Simulation summary

- La-doped wurtzite Ga0.75Sc0.25N with La on 8.33% of cation sites, unstressed, disorder represented by a single Ga32Sc12La4N48 quasirandom cell: r²SCAN+rVV10 density 5.461 g/cm³, effective polar phonon frequency (perpendicular to c) 494 cm-1, effective polar phonon frequency (along c) 419 cm-1